Simulation summary

compound; space group; case; theory; remark; smallest-magnitude principal value of the ¹⁸⁹Os hyperfine tensor [MHz]; ¹⁸⁹Os A-tensor principal component (middle by magnitude) [MHz]; strongest principal component of the osmium-189 hyperfine interaction [MHz]
alpha-quartz silicon(IV) oxide; P3_221; Os at the Si position (Os_Si), charge +1, spin 1/2, about C2 symmetry, nucleus: Os with 4 O at 1.80 to 1.83 Å, part of the defect and with the most spin; HSE; "transition-metal guests' couplings missed their lab check; much of the isotropic part may be the PAW potential's error; the PAW potential made test molecules' isotropic parts too large; the orbital term is left out, and may be large; the isotropic part lacks core polarization; in a test radical the isotropic part was over 25% off the all-electron value"; -350; -441; -617